- Mg3CdTe4 (P-43m), P-on-Te substitution (PTe), chemically ordered alloy: r2SCAN+rVV10 distance from the P atom to its nearest neighbour, Mg (charge +1) 2.49 Å, displacement of the P atom from the lattice site (charge +1) 1.00 Å, distance from the P atom to its nearest neighbour, Cd (charge 0) 2.54 Å, displacement of the P atom from the lattice site (charge 0) 0.12 Å